Calculated properties

Task: estimate the r2SCAN on r2SCAN+rVV10 geometries result for a surface Pd atom (bonded to H and 9 Pd; level with the adsorbate-free surface's top heavy atom; one of 4 alike) beside reacted H2 (split into 2 × H (on Pd)) on clean (111) surface of palladium (0.95 nm⁻² coverage) (remark: other products may be lower).
Answer: Bader charge on Pd in the ground state 0.01 e and atoms-in-molecules (AIM) charge on Pd with the core vacancy present and its charge counted 0.20 e

Q: What does G0W0@ωB97X-D3(BJ)//ωB97X-D3(BJ) give for gaseous Rh(acac)(C4H6) (name: (acetylacetonato)(butadiene)rhodium) (remark: not checked against measurements)?
A: The binding energy of occupied level 13, counted from the highest, with levels of like energy grouped is 13.9 eV, the binding energy of occupied level 14, counted from the highest, with levels of like energy grouped is 14.1 eV, the binding energy of occupied level 15, counted from the highest, with levels of like energy grouped is 14.4 eV, the binding energy of occupied level 16, counted from the highest, with levels of like energy grouped is 14.9 eV, the binding energy of occupied level 17, counted from the highest, with levels of like energy grouped is 15.2 eV and the binding energy of occupied level 18, counted from the highest, with levels of like energy grouped is 15.9 eV.

Task: estimate the RPBE//rev-vdW-DF2 result for adsorbed SiHI2 on Si-terminated TaSi2(10-12) carrying 9.2 pre-adsorbed Cl per nm² (simulation cell of 1.53 nm² in the surface plane) (remark: the same calculation in rev-vdW-DF2 missed its lab check on clean surfaces; the surface itself rearranges; the layer rearranges into a higher form than its reference, and a lower one may exist; an adsorbed state may be short-lived; the layer has a lower arrangement that the search missed; may include a further rebuilding of the surface; the layer is metastable).
Answer: change in adsorption energy relative to the clean surface (positive = weaker binding) 2.25 eV

Q: What does rev-vdW-DF2 give for Zr substituting for one Mo atom 4.0 Å beneath the stepped Mo(321) surface (remark: this method missed its lab check on pure metals)?
A: The substitutional formation energy E_form (Zr supplied by solid zirconium, Mo removed to solid molybdenum) is -0.21 eV.

Q: What does r2SCAN+rVV10 give for a 4-atom Fe cluster on bare Si(100), with buckled dimers (p(2×2)) (lowest flat-lying form) (remark: an atom lies within the surface; the lowest form lies wholly beneath the top layer; its magnetic state differs between methods; the flat form isn't level)?
A: The shortest Fe-Fe internuclear distance in the cluster is 2.65 angstrom, the d_min(Si_surf) is 2.30 angstrom, the cluster net spin magnetic moment from Hirshfeld analysis is 5.2 μ_B and the cluster/support interaction energy with the isolated cluster kept at its adsorbed geometry (positive for attraction) is 12.32 eV.

Task: estimate the HSE06 on r2SCAN geometries result for the Zn vacancy at the threading edge (a-type) dislocation in zinc(II) oxide (P63mc, #186) (Burgers vector 1/3⟨11-20⟩, line along [0001], glide plane (1-100), core structure: 8 ring, one defect per 10.4 Å of line) (remark: not checked against measurements).
Answer: most stable charge state at the dislocation core with the Fermi level at mid-gap -1 e, ground-state charge of the defect in bulk material away from the dislocation, EF at the middle of the band gap -2 e, 0/-1 charge-state transition energy at the dislocation core, referenced to the bulk valence band edge 0.54 eV, -1/-2 charge-state transition energy at the dislocation core, referenced to the bulk valence band edge 1.57 eV, charge transition level ε(0/-1) in the bulk, relative to the VBM 0.66 eV and charge transition level ε(-1/-2) in the bulk, relative to the VBM 0.91 eV

Task: estimate the r2SCAN+rVV10 result for the band of the bend of OH bonded to Si (mixed with the Si-O stretch of OH bonded to Si; motion of the slab's own bonds; the higher in wavenumber of 2 such; 2 modes per cell) at the reacting site after the step O-SiMe3* + AlCl3 → O-AlCl2* + SiMe3Cl (earlier: SiMe3(NMe2) binds at O-H and loses NMe2 as HNMe2) on α-cristobalite SiO2(101) with 4.9 single silanols per nm² (1.6 nm² cell) (remark: not checked against measurements; the product may have lower forms).
Answer: absolute IR intensity A per cell (E-field perpendicular to the surface) 11 km/mol

Q: What does r2SCAN+rVV10 give for a surface Al atom (bonded to 5 O; 1.5 Å below the adsorbate-free surface's top heavy atom; one of 2 alike) beside reacted WCl6 (split into Cl5OW (with O from the slab, on Al) and Cl (on Al)) on clean α-Al2O3(0001) (0.73 nm⁻² coverage) (remark: other products may be lower)?
A: The smallest bonded Al–O distance is 1.78 angstrom and the largest bond length d(Al–O) is 1.89 angstrom.

Q: What does HSE06 give for the Hf–S complex (Hf_{Al}–S_{N}) in wurtzite aluminum nitride (charge +1, spin 1/2, about Cs symmetry, nucleus: Al with 3 N at 1.85 to 1.86 Å and 1 S at 2.21 Å, 3.75 Å from the atom with the most spin, mean of 2 alike) (remark: the isotropic part lacks core polarization)?
A: The ²⁷Al Fermi contact coupling A_iso is 9.24 MHz and the ²⁷Al dipolar hyperfine coupling b (A∥ = a_iso + 2b) is 1.12 MHz.

Task: estimate the DD-PBE0 on HSE06 geometries result for the F–Hf complex (F_{O}–Hf_{Zr}) in monoclinic zirconium dioxide (P21/c, #14) (charge 0, spin 1/2, on the O site with 3 Zr at a mean 2.09 Å, about C1 symmetry, nucleus: Zr with 6 O at 2.12 to 2.26 Å and 1 F at 2.23 Å, with the most spin).
Answer: net spin within the atom's Voronoi cell 0.386 electrons

Q: What does r2SCAN on HSE06 geometries give for Ga on Hf's site next to W on Hf's site in HfZrO4 (Pc) (polar orthorhombic phase, Hf and Zr in alternate (001) planes, charge -1, spin 1, about C1 symmetry, nucleus: Zr with 7 O at 2.02 to 2.31 Å, 3.41 Å from the atom with the most spin) (remark: not checked against measurements)?
A: The quadrupolar coupling constant of ⁹¹Zr is -25.2 MHz.

Q: What does LC-ωPBE-D3(BJ)/SMD//B3LYP-D4 with no outer waters and a literature proton hydration energy give for [Ba(C5H7O2)(H2O)7]⁺(aq) + H2O(aq) ⇌ [Ba(C5H7O2)(OH)(H2O)7](aq) + H⁺(aq) (ligand, in any protonation state: acetylacetonate) (remark: the same calculation in ωB97M-V/SMD missed its lab check; the method's mean absolute error on like measurements is 4.1 log units)?
A: The acid dissociation constant (pKa) at 25 °C is 18.4.